Compound	Space group	Theory	Formation energy from the elements [eV atom⁻¹]
Ni₃Co₃IrMo	P4̄m2, no. 115	MACE-MPA-0 (machine-learned potential)	0.04
Sc₄AgLi₃Se₈	P3̄m1, no. 164	DFT (PBEsol)	-1.49